## wurtzite AlN [P63mc], Pt on Al's site, charge -2, spin 1/2, about C1 symmetry, nucleus: Al with 4 N at 1.88 to 1.89 Å, 5.08 Å from the atom with the most spin
DFT-HSE06 results
remark: the isotropic part lacks core polarization
isotropic component of the aluminum-27 hyperfine interaction: 8.13 MHz
b(²⁷Al) = (A∥ − A_iso)/2: 0.83 MHz

## α-alumina, (Zr_{Al} + Zr_{Al}) complex, charge -1, spin 1/2, about Ci symmetry, nucleus: Al with 6 O at 1.85 to 2.00 Å, 2.91 Å from the atom with the most spin, mean of 2 alike
DFT-HSE06 results
remark: the isotropic part lacks core polarization
isotropic component of the aluminum-27 hyperfine interaction: 7.61 MHz
b(²⁷Al) = (A∥ − A_iso)/2: 0.38 MHz